r²SCAN run on Au3Sn4 (C2/m, no. 12) finished: colour CIELAB (L*) = 89, colour CIELAB (a*) = 1, colour CIELAB (b*) = 1, colour CIELAB (C*) = 1
r²SCAN+U run on ScV2O4 (I4_1/amd, no. 141) finished: colour CIELAB (L*) = 45, colour CIELAB (a*) = 0.00, colour CIELAB (b*) = -7, colour CIELAB (C*) = 7
r²SCAN run on MgAg2 (Cmcm, no. 63) finished: colour CIELAB (L*) = 95, colour CIELAB (a*) = -2, colour CIELAB (b*) = 8, colour CIELAB (C*) = 8
r²SCAN run on Hf6ZnIn (P4/mmm, no. 123) finished: colour CIELAB (L*) = 82, colour CIELAB (a*) = 0.00, colour CIELAB (b*) = 6, colour CIELAB (C*) = 6
r²SCAN run on YSc2Pt (Immm, no. 71) finished: colour CIELAB (L*) = 78, colour CIELAB (a*) = 0.00, colour CIELAB (b*) = 5, colour CIELAB (C*) = 5
r²SCAN run on TaGa2 (Cmcm) finished: colour CIELAB (L*) = 74, colour CIELAB (a*) = 1, colour CIELAB (b*) = -2, colour CIELAB (C*) = 2
r²SCAN run on Nb2NiCu (P4/mmm, no. 123) finished: colour CIELAB (L*) = 78, colour CIELAB (a*) = 6, colour CIELAB (b*) = 4, colour CIELAB (C*) = 7
r²SCAN run on Ti2Rh5Au (Pbam) finished: colour CIELAB (L*) = 84, colour CIELAB (a*) = 1, colour CIELAB (b*) = -5, colour CIELAB (C*) = 5